Calculated properties

At the DFT-HSE06 level, a substitutional Zn atom next to a substitutional Zn atom in diamond cubic silicon (charge -1, spin 1/2, about C2h symmetry, nucleus: Si with 4 Si at 2.34 to 2.36 Å, 2.34 Å from the atom with the most spin, mean of 4 alike) (remark: probably depends on the cell's size; the isotropic part lacks core polarization) shows a Fermi-contact hyperfine coupling a for silicon-29 of 1.57 MHz and a ²⁹Si dipolar hyperfine coupling T (A∥ = a_iso + 2T) of -2.42 MHz.